Computed values

When kesterite ZnAg2SiS4 (-3% isotropic strain within the (001) plane) is calculated with PBEsol, the electron effective mass m* is 0.19 m_0.
When ZrSc2Mg (P4/mmm) is calculated with r²SCAN, the calculated band-gap energy is 0.00 eV.
We ran HSE03 on W2Zr3 (I4/mmm) (ε_[001] = -0.8%, uniaxial) and found that its V/N is 19.8 A^3/atom.
We ran MACE-MPA-0 (machine-learned potential) on NiPd5Fe6 (Immm) (remark: without LO-TO splitting) and found that its highest-frequency Γ mode without LO–TO splitting is 219 cm-1.
When InPd2Zr2P (I-42d) is calculated with PET-OMAD-S (machine-learned potential), the V/N is 19.3 A^3/atom.
We ran PET-OMAD-S (machine-learned potential) on Sn3Pd8 (C2/m) (ε_[100] = +4.5%, uniaxial) and found that its V/N is 16.0 A^3/atom.
We ran PBEsol+DMFT on SnNi2La2SiAs2 (P4mm) (+0.5% isotropic strain within the (001) plane) and found that its largest long-lived d-shell local moment in the paramagnetic state is 0.068 Bohr magnetons, its largest instantaneous d-shell magnetic moment is 0.977 Bohr magnetons and its quasiparticle mass enhancement 1/Z is 1.146.
We ran r²SCAN+rVV10 on PdRuAs (F-43m) and found that its density of states N(E) averaged over approximately EF ± 0.2 eV is 0.435 states/eV per atom and its ⟨vF⟩ is 6.653 10⁵ m/s.